Computed values

| crystal | space group | case | method | remark | result |
|---|---|---|---|---|---|
| alpha-Al2O3 | - | pair made of an oxygen monovacancy and carbon at the aluminum position, charge +1, C1 symmetry, local vibrational mode: the highest of 2, mainly a stretch of O-C | RPBE at r2SCAN's lattice | its lab check passed, but had no case like this | harmonic wavenumber 1120 cm⁻¹ |
| H-covered Si(001)-2×1 | - | band of the scissor of BH2 bonded to two Ge (one mode per cell) at the reacting site after the step BH3(g) + H* → BH2* + H2(g) (at a surface Ge atom next to Ge), 2.4 nm² cell | r2SCAN+rVV10 | the product may have lower forms | harmonic wavenumber 1087 cm⁻¹; ω_harm (D in place of H) 819 cm⁻¹ |
| zinc-blende SiGe | - | pair made of oxygen at an interstitial site and hydrogen at an interstitial site, an ordered alloy, charge -1, Cs symmetry, local vibrational mode: the 2nd highest of 8, shared by the defect's O and H | HSE06 at r2SCAN's lattice | - | harmonic frequency calculated in the 64-atom host supercell with one k-point 956 cm⁻¹ |
| wurtzite ZnO | P63mc | Cu on Zn's site next to interstitial H, charge 0, Cs symmetry, local vibrational mode: the highest of 4, mainly a stretch of O-H | HSE06 at r2SCAN's lattice | - | harmonic wavenumber 3506 cm⁻¹ |
| bare Ru(0001) | - | band of the umbrella of CH3 bonded to C (one mode per cell) at the reacting site before the step Et* + H* → C2H6 (earlier: C2H6 dissociates at a bond to H), 1.0 nm² cell | DFT-PBEsol | such values missed their lab check in r2SCAN+rVV10 | harmonic wavenumber 1317 cm⁻¹ |
| monoclinic HfO2 | - | pair made of hydrogen at an interstitial site and titanium at the hafnium position, charge +1, C1 symmetry, local vibrational mode: the highest of 2, mainly a stretch of O-H | HSE06 at r2SCAN's lattice | - | harmonic wavenumber 3673 cm⁻¹ |
| α-GaN | - | pair made of scandium at the gallium position and magnesium at the gallium position, charge -1, Cs symmetry, local vibrational mode: the 3rd highest of 3, in a phonon gap | PBEsol at r2SCAN's lattice | its lab check passed, but had no case like this | harmonic wavenumber 357 cm⁻¹ |
| gaseous PtS2 | - | name: platinum disulfide | ωB97X-D3(BJ) | - | ω_1 (harmonic, 3 modes in ascending order) 49 cm⁻¹; ω_2 (harmonic, 3 modes in ascending order) 468 cm⁻¹; ω_3 (harmonic, 3 modes in ascending order) 494 cm⁻¹ |
| alpha-cristobalite SiO2 (101) surface carrying 4.9 × 10¹⁴ single silanols/cm² | - | band of the O-H stretch of OH bonded to Hf (the higher in wavenumber of 2 such; one mode per cell) at the reacting site after the step Hf-O-H* + SiCl4 → Hf-O-SiCl3* + HCl (earlier: HfCl4 binds at O-H and loses Cl as HCl, then H2O replaces the grafted group's Cl with OH, releasing HCl (three times)), simulation cell of 1.6 nm² | rev-vdW-DF2 | such values missed their lab check in r2SCAN+rVV10; the product may have lower forms | harmonic wavenumber 3735 cm⁻¹ |
| H-covered In0.5Ga0.5P(001)-2×2 | - | band of the bend of PH bonded to Ga, In and P (the higher in wavenumber of 2 such; one mode per cell) at the reacting site before the step PH3(g) + H* → PH2* + H2(g) (at a surface P atom; with one H on each dimer), simulation cell of 1.3 nm² | DFT-PBEsol | - | harmonic wavenumber 717 cm⁻¹ |
| 2H-MoS2 | - | pair made of a sulfur monovacancy and carbon at the sulfur position, 2H polytype, at the measured lattice, charge -2, C3v symmetry, local vibrational mode: the 2nd highest of 2 | RPBE | - | harmonic wavenumber 518 cm⁻¹ |
| HfSiO4 | I41/amd | vacancy of Hf next to interstitial H, charge -1, C1 symmetry, local vibrational mode: the highest of 3 found about its light atoms, mainly a stretch of O-H | RPBE at r2SCAN's lattice | further local modes may be missing | harmonic wavenumber 3433 cm⁻¹ |
| gaseous AsFBr⁺ | - | singlet, cation of: bromofluoroarsenic | ωB97X-D3(BJ) | - | ω_1 (harmonic, 3 modes in ascending order) 221 cm⁻¹; ω_2 (harmonic, 3 modes in ascending order) 398 cm⁻¹; ω_3 (harmonic, 3 modes in ascending order) 799 cm⁻¹ |
| gaseous BeCl2 | - | name: beryllium dichloride | ωB97X-D3(BJ) | - | ω_1 (harmonic, 4 modes in ascending order) 238 cm⁻¹; ω_2 (harmonic, 4 modes in ascending order) 242 cm⁻¹; ω_3 (harmonic, 4 modes in ascending order) 398 cm⁻¹; ω_4 (harmonic, 4 modes in ascending order) 1143 cm⁻¹ |
| beta-Ga2O3 | C2/m | pair made of hydrogen at an interstitial site and fluorine at the oxygen position, charge 0, at a 3-fold site of O, C1 symmetry, local vibrational mode: the highest of 3, mainly a stretch of Ga-H | HSE06 at r2SCAN's lattice | rough, as the stretch pulls hard on its neighbours | harmonic wavenumber 1820 cm⁻¹ |
| gaseous BBrI2⁻ | - | doublet, anion of: bromodiiodoborane | ωB97X-D3(BJ) | - | ω_1 (harmonic, 6 modes in ascending order) 95 cm⁻¹; ω_2 (harmonic, 6 modes in ascending order) 109 cm⁻¹; ω_3 (harmonic, 6 modes in ascending order) 163 cm⁻¹; ω_4 (harmonic, 6 modes in ascending order) 351 cm⁻¹; ω_5 (harmonic, 6 modes in ascending order) 582 cm⁻¹; ω_6 (harmonic, 6 modes in ascending order) 632 cm⁻¹ |